Computed values

the GaAlAsBi (11-20) surface (space group R3m) (6.3 Å film) was studied in PBE+D4, where its WF equals 4.6 eV. Within PBE, Al3GaSb4 (space group P-43m) is found to have a density of 4.383 g cm⁻³, an average nearest-neighbor distance of 2.697 Å, a lattice parameter a of 6.228 Å, an average distance between Ga and its 4 nearest neighbours of 2.697 Å and an average distance between Al and its 4 nearest neighbours of 2.697 Å. Within PBE, ordered Sc0.8In0.2N (space group Immm) is found to have a B_0 of 190 GPa. Within PBE, the indium antimonide (110) surface (7.0 Å film) is found to have an ionization energy of 4.6 eV. When it is measured, the ionisation energy is 4.77 eV (single crystal, (110) face, photoelectric threshold). TiCrSb2 (space group P-3m1) was studied in LDA (remark: doubtful), where its density of states N(E) averaged over approximately E_F ± 0.2 eV equals 0.578 states/eV per atom and its spin polarization near E_F equals -15.73 %. GaAl4P4As (space group Cm) was studied in HSE06, where its calculated width of the largest electronic gap close to E_F equals 2.167 eV and its calculated HOMO-LUMO gap equals 2.167 eV. Within r2SCAN+D3(BJ), P on the Se site (P_Se) in ZrSn2S5Se (space group P3m1) (1 in 4) (remark: doubtful: the moment doesn't fit the electron count, so bands are partly filled on this k-mesh) is found to have a calculated width of the largest electronic gap close to E_F of 0.536 eV and a calculated HOMO-LUMO gap of 0.000 eV. P on the C site (P_C) (next to 6 Nb) in HfNbAlC (space group P-3m1) (1 in 8) was studied in PBEsol, where its density of states N(E) averaged over approximately E_F ± 0.4 eV equals 0.382 states/eV per atom. Within PBEsol, Mg3Cu5 (space group Amm2) (remark: doubtful: the k-mesh, or the interpolation on it, may be too coarse) is found to have a density of states N(E) averaged over approximately E_F ± 0.2 eV of 0.302 states/eV per atom. Within r²SCAN, B on the Si site (B_Si) (site 2 of 2) in Ge5Si (space group P3m1) (1 in 6) is found to have a lattice parameter a of 3.929 Å, a c of 19.54 Å, a mean distance between the dopant and its 4 nearest neighbours of 2.150 Å and a relative variation of the volume per atom of -2.294 %. the ordered Zr0.5Ti0.5N (10-10) surface (space group R-3m) (5.4 Å film) was studied in PBEsol, where its average nearest-neighbor distance equals 1.986 Å, its film thickness t from the outermost nuclear positions equals 4.217 Å and its smallest interatomic separation equals 1.910 Å. A sheet of W2Se3S (space group Cm) (1 layer) was studied in PBE+D3(BJ), where its electron affinity χ equals 3.5 eV.